Simulation summary

1. TiSi2 (Cmcm), Co on Si's site, the lowest of the inequivalent sites: optB86b-vdW on r2SCAN geometries (remark: not checked against measurements) solution energy (against bulk Co and bulk Si) -0.19 eV
2. the reaction Rh(CH2CHCH2)3* + O* → Rh(CH2CHCH2)2(CH2CHCH)* + OH* on Rh(211) precovered with 7.9 O per nm², 1.78 nm² cell: RPBE//rev-vdW-DF2 (remark: the layer rearranges into a higher form than its reference, and a lower one may exist; the barrier may be far too high, as the path may not begin at the reactant's lowest pose) activation barrier from the separately adsorbed reactants 1.62 eV
3. the reaction Al(CH3CH(CH2)CH3)3* → Al(CH3CH(CH2)CH3)2* + CH3CH(CH2)CH3* on Al-terminated RuAl(100) precovered with 1.9 CH3CH(CH2)CH3 per nm², 1.61 nm² cell: harmonic transition-state theory on r2SCAN+rVV10//rev-vdW-DF2 (remark: the same calculation in rev-vdW-DF2 missed its lab check on clean surfaces' barriers; any barrier to entering the layer is left out; may be too fast, as any rise to the separated fragments isn't counted) log10 of the reaction probability per collision from the gas (300 °C, if the layer doesn't block it) -0.3
4. restructured bare (0001) surface of β-Si$_3$N$_4$ following adsorption of 12.0 chlorine atoms per square nanometer, reaction HCl(g) → Cl(surface) + 1/2 H2(g), simulation cell with a 1.50 nm² cross-section parallel to the surface: RPBE//r2SCAN+rVV10 (remark: not checked against measurements; a rebuilt layer, which a real surface needn't reach; its edge-sharing tetrahedra may be unusually reactive) mean reaction energy (from zero up to this coverage) -0.29 eV
5. an O vacancy with added S near the interface of monoclinic HfO2(001) on amorphous SiO2, 0.2 Å into the monoclinic HfO2 from interface 1: HISS (remark: one site in one model; shallow levels aren't counted; the defect moves or rebonds away from this site; includes a wider rearrangement of the stack) stable charge with the Fermi level at the VBM of monoclinic HfO2 2 e, stable charge with the Fermi level at the CBM of monoclinic HfO2 0.00 e
6. aqueous conversion of [TiCl(OH)2(H2O)3] (octahedral, doublet) to [TiCl(OH)2(H2O)2] (trigonal bipyramidal, doublet), atom balance closed with H2O(liq): PBE0-D3(BJ)/SMD//B3LYP-D4 with no outer waters (remark: not checked against measurements) standard Gibbs energy change at 25 °C -5.3 kJ/mol
7. clean monoclinic HfO$_2$($\bar{1}$11) slab, F atom (bonded to N; one of 3 alike) of intact adsorbed NF3, coverage 0.76 × 10¹⁴ cm⁻²: PBEsol ΔSCF on r2SCAN+rVV10 geometries (remark: not checked against measurements; at best metastable, as a reacted form is lower; less sure, as electrons probably drifted into a level that the hole pulls down) core-level F 1s binding-energy shift (relative to F bonded to N in gaseous NF3) -1.00 eV
8. reaction Mo(cyclo[CCHCHCHCH])(Cp)* → Mo(Cp)* + cyclo[CCHCHCHCH]* on Mo/N-terminated β-Mo2N(001): rev-vdW-DF2 (remark: this method missed its lab check; an adsorbate's ring lies on the surface, and has nearly left its metal; the saddle has no imaginary mode on a rigid slab; the barrier may be too low, as DFT didn't follow the whole path; the barrier may be far too high, as the path may not begin at the reactant's lowest pose) activation barrier from the adsorbed reactant 1.31 eV